DFT results

Cu (Fm-3m, #225), atomic bromine adsorbed on the (100) surface, surface: vicinal (9 -1 1), unreconstructed, step direction: [011], terrace width: 11.4 Å, coverage: 1 Br per 7.6 Å of step, site: terrace center, Cu neighbors: 1 (terrace) by GGA-PBEsol (remark: not checked against measurements; on a coarse k-mesh; may be a saddle) → relative energy (lowest-energy mid-terrace site set to zero) 0.61 eV